* W replacing Sc at the Σ = 3 (112)[1-10] symmetrical tilt grain boundary in Cu3Au-type Al3Sc, solute coverage 0.61 atoms/nm²: GGA-PBEsol (remark: not checked against measurements) segregation energy from the same sort of site in bulk Al3Sc (negative if bound) (most stable site) -1.17 eV